First-principles data

| compound | space group | method | ΔE_mix vs. R-3m LiCoO2 and R-3m LiInO2 [meV/atom] |
|---|---|---|---|
| Li3InCo2O6 | C2/m | r2SCAN | 57.41 |